Calculated properties

Task: estimate the HSE06 ΔSCF on r²SCAN geometries result for a Ga atom (with a share of the trapped electrons; neighbours O at 1.85, 1.86 and 1.95 Å; nearest metal In at 2.62 Å; 1.54 Å from the defect) at an O vacancy (charge 0; the missing O was bonded to 2 In and 1 Ga; nearest metals Ga at 1.5 Å, In at 1.8 Å, In at 2.4 Å, Zn at 3.2 Å and Zn at 3.2 Å) in melt-quenched amorphous InGaZnO₄ (quench rate 3 K/ps) (remark: not checked against measurements; a learned potential made the glass).
Answer: Ga 2p core-level binding energy shift relative to the Ga average in the defect-free film -0.37 eV